Simulation summary

crystal & functional & remark & thermochemical threshold at 0 K [eV] \\
\hline
GeF₃(OH₂) + F⁺ + 2e⁻ channel in the electron ionization of gas-phase GeF₄(OH₂) & B2GP-PLYP-D3(BJ)//ωB97X-D3(BJ) & not checked against measurements & 22.58 \\